Computed values

HfZrTiTe3S3 (P1, #1) by PET-OMat-S (machine-learned potential) (remark: doubtful: it includes the strain energy of another functional's geometry) => enthalpy of mixing ΔH_mix from the P312 end members HfZrTiS6 and HfZrTiTe6 -0.258 meV per atom
CaSnTeO6 (P312, #149) by optPBE-vdW => E_f -1.94 eV atom⁻¹
La2C2SO (Cm, #8) by r²SCAN => atomic volume 21.1 Å3/atom
Na2ScGaS4 (I-4, #82) by PET-OMAD-S (machine-learned potential) (remark: without LO-TO splitting) => top zone-centre optical mode 361 cm⁻¹
Ga2AlPAs2 (P3m1) by r²SCAN => E_f -0.54 eV atom⁻¹
CaYIrRh3 (R3m) by WC => DOS within ~0.4 eV of EF 0.844 states/eV per atom
SrTaN2 (R-3m, #166) by SG4 => in-plane ρλ product 10.39 10⁻¹⁶ Ω m², ρλ figure of merit for c-axis transport 16.39 10⁻¹⁶ Ω m²
CaC2N2Se2 (C2/c, #15), +1.2% strain applied along the [010] axis by PET-OMat-S (machine-learned potential) => lowest zone-center optical phonon frequency (negative if imaginary) -69.68 cm⁻¹
Sc8Si5C (I-4, #82) by MS-PBEl => DOS within ~0.4 eV of EF 0.414 states/eV per atom
ordered GaP0.2As0.6Sb0.2 (R3m, #160) by PET-OMAD-S (machine-learned potential) (remark: without LO-TO splitting) => top zone-centre optical mode 348 cm⁻¹
Sb2Se2Te (R-3m, #166) by rVV10 (remark: without LO-TO splitting) => top zone-centre optical mode 178 cm⁻¹
ScGaAlN3 (I4mm, #107), at p = 4 GPa by r²SCAN => atomic volume 9.7 Å3/atom